DFT results

## Au₂SO₄ in Ccce, #68
r²SCAN+D4 results
effective mass of electrons: 0.80 m₀